Simulation summary

## BaAgInGe2 in I-4m2
r2SCAN meta-GGA results
unscreened free-carrier plasma energy ħω_p: 2.95 eV
smallest eigenvalue of the unscreened plasma frequency tensor: 2.89 eV
energy of the lowest-lying plasmon: 11.75 eV
αs (opaque sample): 47 %
visible transmittance T_vis at a film thickness of 10 nm: 24 %
width of the photon-energy range with hyperbolic dispersion: 0.00 eV

## BaIr4Bi12 in Im-3
r²SCAN+rVV10 results
unscreened free-carrier plasma energy ħω_p: 2.46 eV
energy of the lowest-lying plasmon: 13.82 eV
αs (opaque sample): 43 %
visible transmittance T_vis at a film thickness of 10 nm: 14 %
mean imaginary dielectric constant ε₂ due to interband transitions at wavelengths of 800 to 2500 nm: 23

## PaTcH5 in Immm
r2SCAN meta-GGA results
unscreened free-carrier plasma energy ħω_p: 1.93 eV
smallest eigenvalue of the unscreened plasma frequency tensor: 0.86 eV
energy of the lowest-lying plasmon: 16.46 eV
αs (opaque sample): 55 %
visible transmittance T_vis at a film thickness of 10 nm: 26 %
width of the photon-energy range with hyperbolic dispersion: 0.00 eV

## SnIr2Te6 in C2/m
r²SCAN+rVV10 results
unscreened free-carrier plasma energy ħω_p: 2.80 eV
smallest eigenvalue of the unscreened plasma frequency tensor: 2.02 eV
energy of the lowest-lying plasmon: 17.97 eV
αs (opaque sample): 51 %
visible transmittance T_vis at a film thickness of 10 nm: 23 %
width of the photon-energy range with hyperbolic dispersion: 0.00 eV

## SmAuIn in P-62m
r2SCAN meta-GGA results
unscreened free-carrier plasma energy ħω_p: 3.31 eV
smallest eigenvalue of the unscreened plasma frequency tensor: 2.10 eV
energy of the lowest-lying plasmon: 12.52 eV
αs (opaque sample): 43 %
visible transmittance T_vis at a film thickness of 10 nm: 24 %
width of the photon-energy range with hyperbolic dispersion: 0.20 eV

## MnRh4Al3 in I4/mmm
r2SCAN meta-GGA results
unscreened free-carrier plasma energy ħω_p: 4.28 eV
smallest eigenvalue of the unscreened plasma frequency tensor: 3.94 eV
energy of the lowest-lying plasmon: 19.67 eV
αs (opaque sample): 47 %
visible transmittance T_vis at a film thickness of 10 nm: 27 %
width of the photon-energy range with hyperbolic dispersion: 0.00 eV

## Ti6C2O in P4_2/mnm
r2SCAN meta-GGA results
unscreened free-carrier plasma energy ħω_p: 3.09 eV
smallest eigenvalue of the unscreened plasma frequency tensor: 2.78 eV
αs (opaque sample): 49 %
visible transmittance T_vis at a film thickness of 10 nm: 27 %
mean imaginary dielectric constant ε₂ due to interband transitions at wavelengths of 800 to 2500 nm: 24

## C15 LuCo2
r2SCAN meta-GGA results
unscreened free-carrier plasma energy ħω_p: 3.53 eV
energy of the lowest-lying plasmon: 15.44 eV
−ε1/ε2 at 633 nm: 0.02
αs (opaque sample): 39 %
visible transmittance T_vis at a film thickness of 10 nm: 17 %
mean imaginary dielectric constant ε₂ due to interband transitions at wavelengths of 800 to 2500 nm: 40

## MgSi in Cmcm
r2SCAN meta-GGA results
unscreened free-carrier plasma energy ħω_p: 5.78 eV
smallest eigenvalue of the unscreened plasma frequency tensor: 5.13 eV
energy of the lowest-lying plasmon: 15.05 eV
αs (opaque sample): 45 %
visible transmittance T_vis at a film thickness of 10 nm: 34 %
width of the photon-energy range with hyperbolic dispersion: 0.00 eV

## YRuAl5 in P4/mmm
r2SCAN meta-GGA results
unscreened free-carrier plasma energy ħω_p: 4.74 eV
smallest eigenvalue of the unscreened plasma frequency tensor: 4.02 eV
energy of the lowest-lying plasmon: 16.17 eV
−ε1/ε2 at 633 nm: 0.03
αs (opaque sample): 44 %
visible transmittance T_vis at a film thickness of 10 nm: 28 %

## Pd8InTe2 in C2/m
r2SCAN meta-GGA results
unscreened free-carrier plasma energy ħω_p: 3.94 eV
smallest eigenvalue of the unscreened plasma frequency tensor: 2.70 eV
−ε1/ε2 at 633 nm: 0.35
αs (opaque sample): 38 %
visible transmittance T_vis at a film thickness of 10 nm: 24 %
width of the photon-energy range with hyperbolic dispersion: 0.00 eV

## SrNi5Si2 in Immm
r2SCAN meta-GGA results
unscreened free-carrier plasma energy ħω_p: 3.76 eV
smallest eigenvalue of the unscreened plasma frequency tensor: 2.88 eV
energy of the lowest-lying plasmon: 16.22 eV
−ε1/ε2 at 633 nm: 0.45
αs (opaque sample): 38 %
visible transmittance T_vis at a film thickness of 10 nm: 30 %

## PrNiGe3 in Cmmm
r2SCAN meta-GGA results
unscreened free-carrier plasma energy ħω_p: 3.90 eV
smallest eigenvalue of the unscreened plasma frequency tensor: 2.43 eV
energy of the lowest-lying plasmon: 15.65 eV
αs (opaque sample): 45 %
visible transmittance T_vis at a film thickness of 10 nm: 23 %
width of the photon-energy range with hyperbolic dispersion: 0.00 eV

## Sc3FeC4 in Immm
r2SCAN meta-GGA results
unscreened free-carrier plasma energy ħω_p: 2.16 eV
energy of the lowest-lying plasmon: 21.62 eV
αs (opaque sample): 55 %
visible transmittance T_vis at a film thickness of 10 nm: 33 %
mean imaginary dielectric constant ε₂ due to interband transitions at wavelengths of 800 to 2500 nm: 21

## Y2Pd3P in Fmmm
r2SCAN meta-GGA results
unscreened free-carrier plasma energy ħω_p: 2.55 eV
smallest eigenvalue of the unscreened plasma frequency tensor: 1.00 eV
energy of the lowest-lying plasmon: 12.09 eV
−ε1/ε2 at 633 nm: 0.23
αs (opaque sample): 42 %
visible transmittance T_vis at a film thickness of 10 nm: 29 %

## Sr3Zn3In in Cmcm
r2SCAN meta-GGA results
unscreened free-carrier plasma energy ħω_p: 2.76 eV
smallest eigenvalue of the unscreened plasma frequency tensor: 1.83 eV
energy of the lowest-lying plasmon: 10.31 eV
−ε1/ε2 at 633 nm: 0.77
αs (opaque sample): 36 %
visible transmittance T_vis at a film thickness of 10 nm: 36 %